Simulation summary

crystal, space group, system, method, remark, result, experimental value
Ti3Rh, Fm-3m, -, PBEsol, not the ground state, ΔH_f -0.37 eV atom⁻¹, -
TiGeS2Se2, P-3m1, -, RPA@r2SCAN, doubtful: it includes the strain energy of another functional's geometry, ΔH_f -0.79 eV atom⁻¹, -
orthorhombic ordered Sn0.25Ge0.75C, "Amm2, no. 38", -, PBEsol, -, static dielectric constant κ 11.6, -
orthorhombic V5Ir, "Cmmm, no. 65", -, r2SCAN, without LO-TO splitting, top zone-centre optical mode 316 cm-1, -
trigonal SnGeSiO6, "P312, no. 149", -4.5% biaxial strain parallel to (0001), SevenNet-l3i5 (machine-learned potential), -, lowest zone-center optical phonon frequency (negative if imaginary) 228.8 cm-1, -
orthorhombic MgZrTiO5, "Cmc21, no. 36", -, PBEsol+DMFT, -, largest long-lived d-shell local moment in the paramagnetic state 0.023 μB; largest unscreened (instantaneous) d-shell local moment 1.167 μB, -
TaPd2Ni, P4/mmm, -2.4% biaxial strain in the (001) plane, PBEsol, -, V/N 13.8 Å^3/atom, -
aluminium arsenide (AlAs), -, -, evGW0@r2SCAN, -, computed direct band gap 3.322 eV, "smallest direct gap = 3.03 eV (zinc blende, 300 K)"
triclinic ZnHgIn2F10, "P-1, no. 2", -, PBEsol, -, ΔH_f -2.16 eV atom⁻¹, -
monoclinic iron(II) diphosphate (Fe2P2O7), "C2/m, no. 12", -, PBEsol+SOC, -, net spin moment 0.73 μ_B/atom, -
monoclinic Zn4SSe2Te, "Cm, no. 8", -, LDA, doubtful: it includes the strain energy of another functional's geometry, ΔH_f -0.61 eV atom⁻¹, -
Pb5S2Se3, I4/mmm, -1.5% biaxial strain in the (001) plane, HSE06, -, V/N 27.5 Å^3/atom, -
VPdAl2, P4/mmm, -, PET-MAD-S 1.6 (machine-learned potential), -, ΔH_f -0.48 eV atom⁻¹, -
Pb3PtS7Te, R3m, -, PBEsol, -, ΔH_f -0.17 eV atom⁻¹, -
TiHfCr4, F-43m, -, HSE06, -, V/N 13.7 Å^3/atom, -
CdZn3Pb2O8, R-3m, -, PBEsol, -, V/N 12.7 Å^3/atom, -